Calculated properties

[r2SCAN] CaLa₃Zn₂ (No. 123): average net Bader charge per La atom = 0.68 e, average net Bader charge per Zn atom = -1.33 e